Simulation summary

| compound | symmetry | method | remark | enthalpy of mixing ΔH$_{mix}$ from the P4/mmm end members Sr$_{5}$Bi$_{2}$O$_{2}$ and Ca$_{5}$Bi$_{2}$O$_{2}$ [meV/atom] |
|---|---|---|---|---|
| Sr2Ca3Bi2O2 | P-4m2 | DFT-LDA | doubtful: it includes the strain energy of another functional's geometry | 12.17 |